Calculated properties

HSE06 on r2SCAN geometries gives an O atom (bonded to 1 In, 1 Ga and 2 Zn at 1.94 to 2.19 Å) (the higher in coupling of 2 such) in a-In–Ga–Zn–O with cation ratio In:Ga:Zn = 1:3:2 (defect-free, quenched sample 3) (remark: such values missed their lab check; a learned potential made the glass) a nuclear quadrupole coupling constant C_Q of ¹⁷O of 2.93 MHz.

scalar-relativistic CCSD(T) predicts that an isolated pair of neutral Si and Nb atoms (lowest electronic state found, head-on collision, by centre-of-mass energy) (remark: not checked against measurements) has a distance of closest approach at 1000 eV of 0.519 Å and a distance of closest approach at 3000 eV of 0.3459 Å.

r2SCAN+rVV10 gives wz-AlN:Zn,Ti with 12.5% Zn and 12.5% Ti as percentages of all cation sites (stress-free, one quasi-random Al36Zn6Ti6N48 cell) an average Bader charge per Al atom of 2.50 e, an average Bader charge per Ti atom of 2.04 e, an average Bader charge per Zn atom of 1.11 e and an average Bader charge per N atom of -2.27 e.

ωB97M-V//PBE0-D3(BJ) predicts that gaseous [WH5]2 has a spin multiplicity of the ground state of 1.

HSE06 ΔSCF on r2SCAN+rVV10 geometries gives a surface O atom (bonded to Si, and to Hf of the adsorbate; level with the adsorbate-free surface's top heavy atom) beside the adsorbed product of the step O-H* + HfCl4 → O-HfCl3* + HCl on amorphous SiO2 with 4.1 OH per nm² (coverage 0.69 per nm²) (remark: its lab check passed, but had no case like this; one small patch, and a learned potential made the glass; the surface is metastable, as it has a lower form; the product may have lower forms) an O 1s binding energy (referenced to the vacuum level of the adsorbate-free surface, calibrated to one measured line) of 537.10 eV and an O 1s core-level shift with respect to the substrate line of -1.07 eV.

CCSD(T)//ωB97X-D3(BJ) gives the gas-phase ion-pair formation e⁻ + InHBr → InBr⁺ + H⁻ + e⁻ (remark: not checked against measurements) a thermodynamic threshold (T = 0 K) of 9.29 eV.

r2SCAN-D4//ωB97X-D3(BJ) gives the gas-phase silylation Ti(N(CH3)2)3Cp + Si2H6 → Ti(N(CH3)2)2(SiH3)Cp + SiH3N(CH3)2 (remark: not checked against measurements) a ΔH‡ (298 K, singlet path, vs. separated reactants) of 122.7 kJ mol⁻¹.

transition-state theory on rev-vdW-DF2//r2SCAN+rVV10 predicts that the reaction O-H* + Hf(MeCp)2Me2 → O-Hf(MeCp)2Me* + CH4 (Hf(MeCp)2Me2 = dimethylbis(methylcyclopentadienyl)hafnium) at a full inhibitor layer of (dimethylamino)trimethylsilane (bound by SiMe3(NMe2) + H* → SiC3H9* + C2H7N; 2.5 per nm²), less one molecule per cell, on amorphous HfO2 surface bearing 6.7 OH groups per nm² (1.19 nm² cell, gas at 10 Pa) (remark: not checked against measurements; one patch of a glass that a learned potential made; with estimated vibrations) has an Arrhenius activation energy E_a with the adsorbed state as initial state, T = 250 °C of 1.43 eV, a log10 k_fwd (k_fwd in s⁻¹, adsorbed reactant) at 250 °C of -2.2 and a log10 of the reaction probability at 250 °C of -13.1.

rev-vdW-DF2//r2SCAN+rVV10 predicts that the reaction O-H* + O-Ta(NMe2)4* → (O)2Ta(NMe2)3* + HNMe2 (later ligand exchange; following O-H* + Ta(NMe2)5 → O-Ta(NMe2)4* + HNMe2; the grafted Ta is bonded to two O of the surface) on amorphous InGaZnO4 with 6.9 OH groups per square nanometer (1.16 nm² cell) (remark: not checked against measurements; one patch of a glass that a learned potential made) has a reaction energy with products at infinite separation of 1.45 eV, a ΔE_rxn (adsorbed products, before desorption) of 0.59 eV and a desorption energy of the volatile product of 0.86 eV.

ωB97M-V//ωB97X-D3(BJ) gives the gas-phase electron-impact dissociative ionization e + Te(CF3)2 → Te(CF3)⁺ + CF3 + 2e (remark: not checked against measurements) a thermodynamic threshold (T = 0 K) of 11.46 eV.

r2SCAN+SOC gives monoclinic Ba3Cd2As4 (C2/m) (r2SCAN structure, axes b < c < a) (remark: without dispersion, so weakly bound layers or chains may lie too far apart; its Fermi surface is small, so slight doping could change this greatly; it has a gap, or nearly one, in some functional, so may be no metal) a resistivity-mean free path product ρλ in the constant-λ approximation (from the orientationally averaged conductivity) of 302 ×10⁻¹⁶ Ω m².

optB88-vdW//rev-vdW-DF2 gives the reaction Ni(CH2CHCH2)Cp(g) + SiH4(g) → NiSi(s) + CpH(g) + CH3CHCH2(g) + H2(g) (remark: this method missed its lab check, putting depositions too far uphill) an electronic contribution to the reaction energy of -2.06 eV, a reaction free energy at 200 °C with each gas at 1 bar of -2.61 eV, a reaction free energy at 300 °C with each gas at 1 bar of -2.75 eV and a reaction free energy at 400 °C with each gas at 1 bar of -2.88 eV.

scalar-relativistic PBE0 predicts that an isolated pair of neutral Kr and Nb atoms (lowest electronic state found, head-on collision, by centre-of-mass energy) (remark: not checked against measurements) has a distance of closest approach at 1000 eV of 0.636 Å and a distance of closest approach at 3000 eV of 0.4576 Å.

hybrid DFT (HSE06) predicts that Ni_{Ga} in wurtzite gallium mononitride (P63mc) (charge 0, spin 3/2, about C3v symmetry) has a total spin population on the Ga atoms of 0.05 electrons, a total spin population on the N atoms of 0.97 electrons and a total spin population on the Ni atoms of 1.98 electrons.

B2GP-PLYP-D3(BJ)//ωB97X-D3(BJ) gives the gas-phase dissociation BMe2 → BMe + CH3 (remark: not checked against measurements) a BDE at 0 K of 3.23 eV.

r2SCAN+rVV10//rev-vdW-DF2 predicts that Ta2N (P-31m) (remark: not checked against measurements) has an enthalpy of formation at 298 K from solid Ta and N2 gas at 1 bar (harmonic approximation) of -1.080 eV atom⁻¹.

ωB97X-D3(BJ) predicts that the product complex of the gas-phase protolysis Ir(EtCp)(chd) + N2H4 → Ir(NH2NH)(chd) + EtCpH (singlet; EtCpH: 1-ethylcyclopentadiene, chd: 1,3-cyclohexadiene) has a r_H–C (bond formed during the reaction) of 1.10 Å and a H–C Mayer BO (bond made in the reaction) of 0.90.

r2SCAN+rVV10 predicts that monoclinic (P21/c) ZrO2 with Sr on 3.12% of the cation sites and compensating vacancies on 1.56% of the O sites (clamped to the polar phase's (001) plane at +3% biaxial strain, in its own lowest orientation, one quasi-random Zr31SrO63 cell) (remark: not checked against measurements) has a calculated bandgap energy (counting any defect levels) of 4.17 eV.

DFT (r2SCAN) predicts that an In atom (bonded to 6 O; 3.67 Å from the defect) at interstitial H (charge -1; as a hydroxyl; nearest metals In at 2.6 Å, In at 2.7 Å, In at 2.8 Å, In at 2.9 Å and In at 3.0 Å) in amorphous In2O3 (remark: not checked against measurements; a learned potential made the glass; metals trap two of the electrons, and in HSE06 such forms are almost never as stable as charge +1; includes a lasting rearrangement of the glass; without the cell's charged background, about 0.2 eV higher per unit of positive charge; with the core hole its sign may differ) has an initial-state In 1s core-level binding energy shift relative to the In average in the defect-free film of -0.12 eV and an In 1s binding energy shift in the initial-state approximation, relative to the same atom without the defect of 0.14 eV.

PBEsol on rescaled r2SCAN geometries predicts that interstitial O paired with F sitting off-centre in the Mo vacancy in cubic molybdenum (Im-3m) (108-site supercell, 2.58 Å apart, sharing no host neighbours, F beside 4 Mo, O beside 5 Mo) (remark: not checked against measurements; may include binding to the vacancy beside F; the interaction reaches far, so further shells and periodic images may matter) has a pair binding energy (positive when binding is favorable) of 1.289 eV.

RPBE//r2SCAN+rVV10 gives hydroxyl-covered β-Ga2O3(010) (5.8 bridging and 5.8 terminal OH/nm²) after OH-to-Br ligand exchange at 0.7 sites/nm² (1.37 nm² cell) a shift of the vacuum level from the unmodified surface, relative to the potential deep in the slab of 0.32 eV.

PBEsol at r2SCAN's lattice predicts that As on Si's site next to interstitial Si in diamond cubic Si (Fd-3m) (charge +1, C1 but nearly Cs symmetry) (remark: the structure may be metastable in r2SCAN; further local modes may be missing) has a d(Si–Si) (shortest at the defect, 64-site supercell, one k-point) of 2.319 Å.

rev-vdW-DF2 predicts that subsurface interstitial N under the Si-terminated MnP-type RhSi(011) surface (axes b < a < c, 1.3 N atoms/nm², most stable site up to 2.15 Å deep) has a N z-coordinate relative to the top atoms of the clean slab (positive towards vacuum) of -2.64 Å, a distance from the nitrogen atom to its nearest silicon neighbor of 1.77 Å, a distance from the nitrogen atom to its nearest rhodium neighbor of 1.98 Å and a Bader charge on N of -1.95 e.

optB88-vdW//rev-vdW-DF2 gives the Ru(0001) surface reaction step RuCl(CO)3(s) + AlH3Cl(s) → RuHCl(CO)3(s) + AlH2Cl(s), with (s) denoting an adsorbed surface species (remark: this method puts whole depositions too far uphill; a ligand is bound by another atom than usual) a ΔE_rxn (species adsorbed separately) of 0.59 eV.